DFT results

r2SCAN run on Nb3WPt4Si4 (space group Pm, No. 6) finished: density = 12.46 g/cm³, mean distance to the nearest neighbour = 2.459 Å, lattice constant a = 6.420 Å, lattice constant b = 3.818 Å, lattice constant c = 7.370 Å, β of the conventional cell = 90.38 °
r2SCAN run on Bi2TaAsO8 (space group P2/c, No. 13) finished: density = 7.387 g/cm³, mean distance to the nearest neighbour = 1.873 Å, lattice constant a = 6.155 Å, lattice constant b = 10.41 Å, lattice constant c = 6.200 Å, β of the conventional cell = 114.9 °
r2SCAN+rVV10 run on HfRuCl6 (space group P-31m) finished: density = 4.256 g/cm³, mean distance to the nearest neighbour = 2.412 Å, lattice constant c = 5.833 Å, mean distance from the Cl site to its 2 nearest neighbours = 2.430 Å
r2SCAN run on Sr2Pt3LiBi4 (space group P-4m2, No. 115) finished: density = 10.32 g/cm³, mean distance to the nearest neighbour = 2.927 Å, lattice constant a = 4.784 Å, lattice constant c = 11.27 Å, mean distance from the Bi site to its first shell of neighbours = 2.793 Å
r2SCAN run on MnAg3 (space group Pm-3m, No. 221) (remark: not the ground state) finished: density = 9.179 g/cm³, mean distance to the nearest neighbour = 2.893 Å, lattice constant a = 4.091 Å, mean distance from the Ag site to its 12 nearest neighbours = 2.893 Å
r2SCAN run on MgMn4Se2Te3 (space group I-4m2, No. 119) finished: density = 4.366 g/cm³, mean distance to the nearest neighbour = 2.654 Å, lattice constant a = 4.404 Å, lattice constant c = 30.77 Å, mean distance from the Mg site to its 4 nearest neighbours = 2.775 Å
r2SCAN run on Mg2Cd2S3Se (space group R3m) finished: density = 3.744 g/cm³, mean distance to the nearest neighbour = 2.493 Å, lattice constant a = 4.130 Å, lattice constant c = 40.40 Å, mean distance from the Cd site to its 4 nearest neighbours = 2.556 Å
PBEsol run on Ni7SnAl4 (space group P-3m1) finished: density = 7.255 g/cm³, mean distance to the nearest neighbour = 2.444 Å, lattice constant a = 3.992 Å, lattice constant c = 10.57 Å, mean distance from the Ni site to its first shell of neighbours = 2.667 Å
PBEsol run on CaPdAu (space group Imma) finished: density = 9.802 g/cm³, mean distance to the nearest neighbour = 2.888 Å, lattice constant a = 5.478 Å, lattice constant b = 5.505 Å, lattice constant c = 7.717 Å, mean distance from the Au site to its 6 nearest neighbours = 2.738 Å
HSE06+D3 run on C16H48Ge4Tl2P2 (space group P-1, No. 2) finished: density = 2.210 g/cm³, mean distance to the nearest neighbour = 1.202 Å, lattice constant a = 9.204 Å, lattice constant b = 9.420 Å, lattice constant c = 9.697 Å, mean distance from the Tl site to its 2 nearest neighbours = 2.209 Å
PBEsol run on RbReF6 (space group R-3m, No. 166) finished: density = 4.798 g/cm³, mean distance to the nearest neighbour = 2.024 Å, lattice constant a = 7.756 Å, lattice constant c = 7.687 Å, mean distance from the Rb site to its 12 nearest neighbours = 3.042 Å
r2SCAN+rVV10 run on HgSnSeTe (space group P4/mmm) finished: density = 8.024 g/cm³, mean distance to the nearest neighbour = 2.957 Å, lattice constant a = 4.181 Å, lattice constant c = 6.224 Å, shortest distance from Hg to another atom = 2.957 Å